Calculated properties

With PBE0@PBE, we obtain for the Al₂O₃ (112̄0) surface (No. 148) (9.6-Å-thick slab) an ionization energy of 9.05 eV. With PW91, we obtain for the In₂BAs₃ (1 0 0) surface (No. 44) (7.8-Å-thick slab) an ionization energy of 4.77 eV.